Computed values

crystal	space group	system	theory	volume [Å³/atom]
ordered Sn0.125Si0.875	No. 146	+1.5% biaxial strain parallel to (0001)	optPBE-vdW	20.7